{"compound": "monoclinic SO3", "space_group": "No. 14", "system": "Fe substitutional on S, 1 of 8 replaced", "method": "r²SCAN+rVV10", "theoretical widest DOS gap near the Fermi level EF [eV]": 2.210, "theoretical gap between the highest occupied and lowest unoccupied levels [eV]": 1.309}